DFT results

At the HISS level, C on O's site in α-Al2O3 [R-3c] (net spin 1 μB at charge -1 and 0 μB at charge -2, in a metastable form at charge -2) (remark: such values missed their lab check) shows a free-to-bound emission linewidth at 0 K (electron capture in charge state -1) of 0.78 eV and a full width at half maximum of the emission band at 0 K for hole capture at charge -2 of 0.79 eV.

At the harmonic transition-state theory on rev-vdW-DF2 level, Si₂Cl₆* → SiCl₂SiCl₃* + Cl* on Si-terminated ZrSi₂(021) (c < a < b) (remark: this method missed its lab check on barriers; DFT didn't follow the whole path) shows a common logarithm of the rate constant of the back reaction in s⁻¹ per site, at 300 °C and unit coverages of -4.2 and a reactive sticking coefficient at 300 °C (log10) of -2.5.

According to BEEF-vdW on rev-vdW-DF2 geometries, an ordered monolayer of the amine C10H6F17N (R-NH2 → RNH2*, R = 1H,1H,2H,2H-perfluorodecyl) on pristine (110) face of RuAl (packing density 3.19 molecules/nm², 2 per supercell) (remark: not checked against measurements; r2SCAN+rVV10's magnetism here may be an artefact) has a grafting energy per molecule from the vapour onto the ungrafted surface (favourable when negative) of -1.52 eV and a work function of the bare surface of 4.91 eV.

At the LDA on PBEsol geometries level, randomly placed Mg atoms on Al sites in RhAl [Pm-3m] (25.0 per 100 lattice sites, or 50% of the Al sites) shows a N(E_F) of 0.29 states/(eV atom).

According to rev-vdW-DF2, the elementary step HCOOH* → CHOH* + O* on CO-covered Ir(111) with 3.9 preadsorbed CO per nm² (surface cell area 1.03 nm²) (remark: this method missed its lab check on clean surfaces' barriers) has an activation energy from the adsorbed reactant of 1.06 eV, a reverse reaction barrier with respect to separately adsorbed products of 0.74 eV, an energy of the activated complex relative to the reactant in the gas phase of 0.39 eV and an E_TS(covered) − E_TS(clean), both relative to the gas phase of 0.23 eV.

According to rev-vdW-DF2, the reaction Si₂H₆(a) + Br(a) → SiH₃SiH₂(a) + HBr(a) on Si-terminated (112) tetragonal MoSi₂ precovered to 6.5 Br per nm² (surface cell area 1.24 nm²) (remark: this method missed its lab check on clean surfaces' barriers; the surface itself rearranges; the layer has a lower arrangement that the search missed; the barrier may be too high, as the path starts above the reactants' lowest state; the layer rearranges into a higher form than its reference, and a lower one may exist) has a reaction barrier referenced to the separately adsorbed reactants of 2.09 eV.

According to r2SCAN-D4//ωB97X-D3(BJ), the pre-reaction complex of the gas-phase protolysis In(NH₂)Cl₂ + NH₃ → In(NH₂)₂Cl + HCl (in the singlet electronic state) (remark: not checked against measurements) has a H_rel (298 K, separated reactants as zero) of -105.9 kJ mol⁻¹.

At the RPBE//rev-vdW-DF2 level, OH adsorbed on Mo(110) precovered with 1.7 C6H6 per nm² (1.75 nm² cell) (remark: the same calculation in rev-vdW-DF2 missed its lab check on clean surfaces; the clean surface's cell may differ in width) shows a change in adsorption energy relative to the clean surface (positive = weaker binding) of 0.22 eV.